Simulation summary

Rh(SH)S (R3m); r2SCAN+rVV10; mean Bader basin volume (Rh) 14.4 Å³; mean Bader basin volume (H) 5.5 Å³; mean Bader basin volume (S) 22.2 Å³
tetragonal AlSr₃O₄F (I4/mcm, tetragonal); r2SCAN; mean Bader basin volume (Sr) 15.9 Å³; mean Bader basin volume (Al) 3.5 Å³; mean Bader basin volume (O) 15.8 Å³; mean Bader basin volume (F) 12.8 Å³
rhombohedral BiNb₃P₆O₂₄ (R3, rhombohedral); r2SCAN; r2SCAN gap without the coupling 2.88 eV
monoclinic Ni₂K₂TeO₆ (C2/m, monoclinic); r2SCAN+U; net magnetic moment 0.00 μB per atom